Calculated properties

According to PBE, LiZnF$_{3}$ in Cmcm, no. 63 has a ρ$_{calc}$ of 3.984 g cm⁻³, a mean NN distance of 2.016 Å, a unit-cell parameter a of 2.969 Å, a lattice parameter b of 9.677 Å, a lattice parameter c of 7.504 Å and an average of the 6 shortest interatomic distances from the Zn site of 2.069 Å.

At the PBEsol level, Sr2VMoO6 in Fm-3m (remark: not the ground state; doubtful) shows a lowest q = 0 optical phonon frequency ν$_{opt}$ (minus sign if imaginary) of 85.29 cm-1.

According to r2SCAN, Mg$_{10}$TlPb in C2, no. 5 has a volume of 23.0 A^3/atom.

According to r2SCAN+rVV10, Mg$_{3}$Tm in Pm-3m, no. 221 has a volume of 25.6 A^3/atom.

According to LDA, NbWMo$_{2}$S$_{8}$ in P-6m2, no. 187 (under 0.5 GPa) has a volume of 17.1 A^3/atom.

According to r2SCAN, WHfSi$_{2}$O$_{8}$ in Imm2, no. 44 has a volume of 9.8 A^3/atom.

At the PET-OMAD-S (machine-learned potential) level, Zn2SnGeO6 in R3 (+2% biaxial strain in the (0001) plane, other dimensions held) shows a strain energy of 11.59 meV atom⁻¹ and an average in-plane stress (tensile positive) of 8.344 GPa.

According to LDA+SOC, InGaSbCl in P3m1, no. 156 has a density of states N(E) averaged over approximately E$_{F}$ ± 0.2 eV of 0.290 states/eV per atom.